Calculated properties

- α-cristobalite SiO2(101) with a single-silanol density of 4.9 nm⁻², reaction O-Al(NMe2)2* + H2O → O-Al(NMe2)(OH)* + HNMe2 (co-reactant's ligand exchange; following O-H* + Al(NMe2)3 → O-Al(NMe2)2* + HNMe2; the grafted Al is bonded to one O and one OH of the surface), 1.63 nm² cell: r2SCAN+rVV10 (remark: not checked against measurements; includes a rearrangement of the surface) adsorption energy E_ads of the reactant (negative = exothermic) -0.86 eV
- β-Si3N4(0001) with 6.0 NH2 and 6.0 NH per nm², reaction N-Zr(NMe2)3* + NH3 + NH3 → N-Zr(NH2)(NMe2)2* + HNMe2 + NH3 (co-reactant's ligand exchange; following N-H* + Zr(NMe2)4 → N-Zr(NMe2)3* + HNMe2; the grafted Zr is bonded to one NH and one NH2 of the surface), 1.50 nm² cell: HSE06-D3(BJ)//r2SCAN+rVV10 (remark: not checked against measurements; includes a rearrangement of the surface) co-adsorption energy of both molecules before reaction, negative if bound -0.96 eV
- Ni2Al3 [P-3m1], D513 structure, in tension along [2-1-10], other stresses relaxed: DFT-r2SCAN length of the most stretched Ni–Al bond at 0% tensile strain 2.517 Å, length of the most stretched Ni–Al bond at 1% tensile strain 2.530 Å, length of the most stretched Ni–Al bond at 2.5% tensile strain 2.550 Å, length of the most stretched Ni–Al bond at 5% tensile strain 2.586 Å, length of the most stretched Ni–Al bond at 7.5% tensile strain 2.624 Å, length of the most stretched Ni–Al bond at 10% tensile strain 2.664 Å
- the gas-phase ligand exchange SiCl(CH3)3 + GeH4 → SiHCl(CH3)2 + GeH3CH3: PW6B95-D3(BJ)//ωB97X-D3(BJ) (remark: not checked against measurements) singlet TS enthalpy relative to isolated reactants (T = 298 K) 301.7 kJ/mol
- non-crystalline In-Zn oxide of metal composition In:Zn = 1:3, O atom (neighbours Zn at 2.06 Å (which has 3 O), In at 2.12 Å (5 O), In at 2.17 Å (5 O), In at 2.33 Å (6 O); 2.72 Å from the defect) at an O vacancy (charge 0; the missing O was bonded to 1 In and 3 Zn; nearest metals Zn at 1.6 Å, Zn at 1.8 Å, Zn at 1.8 Å, In at 2.6 Å and Zn at 3.1 Å): DFT-r2SCAN (remark: not checked against measurements; a learned potential made the glass; with the core hole its sign may differ) initial-state O 1s binding energy relative to the average for oxygen in the defect-free film 0.17 eV, initial-state contribution to the O 1s binding energy shift, referenced to the same atom with no defect present 0.15 eV
- V_O in a-In-W-Zn-O (In:W:Zn = 3:1:2), mean over sites: DD-PBE0 (remark: a learned potential made the glass; not checked against measurements; single trapped electrons weren't searched, and may be lower in hybrids; some of its traps are shallow in r2SCAN, and may ionise in a larger cell; at some sites another trap is over 1 eV lower) (2+/0) level's depth below the conduction band minimum 0.58 eV, E_CBM − ε(+2/0), with any energy-lowering hop made in each charge state 0.50 eV
- the reaction 5 MoCl5(g) + 37 SiHCl3(g) → Mo5Si3(s) + 34 SiCl4(g) + 37/2 H2(g): CCSD(T) with measured sublimation enthalpies and rev-vdW-DF2's formation energy of the solid ΔH_r at 298 K -27.10 eV
- interstitial O at the Σ3 (112)[1-10] symmetric tilt grain boundary in rock-salt TiN, one solute atom per 0.88 nm²: RPBE (remark: not checked against measurements) ΔE_seg for the preferred segregation site, vs an interstitial site in bulk TiN (<0 = bound) -5.16 eV
- Ti [P63/mmc], interstitial He, another low site, He next to 4 Ti, 1.65 Å from the nearest ideal Ti site: DFT-r2SCAN shortest helium-titanium distance 1.88 Å
- V2AlC [P63/mmc], Ca on V's site: RPBE on r2SCAN geometries (remark: not checked against measurements) Ca impurity formation energy, referenced to bulk Ca and bulk V 3.47 eV
- unsupported 6-cation-layer (100) slab cleaved from ferroelectric o-ZrO2 (Pca21), polar axis c, 1×2 cell, bare, doped with 1 Y for Zr and 1 interstitial H per 51 Å² cell, dopants in the middle layers: r2SCAN+rVV10 (remark: not checked against measurements; the doped film is only metastable) average bond-vector change from doping in the 1-from-surface cation layer, both-face mean 0.03 Å, average bond-vector change from doping in the 2-from-surface cation layer, both-face mean 0.06 Å, average bond-vector change from doping in the 3-from-surface cation layer, both-face mean 0.13 Å
- AlCpCl2 adsorbed on Al/Cu-terminated η2-CuAl(001) (axes b < c < a): detailed balance with unit sticking on RPBE//rev-vdW-DF2 (remark: the same calculation in rev-vdW-DF2 missed its lab check on binding energies) log10 of the desorption rate constant in s⁻¹ at 200 °C 7.7, log10 of the desorption rate constant in s⁻¹ at 300 °C 9.3, log10 of the desorption rate constant in s⁻¹ at 400 °C 10.5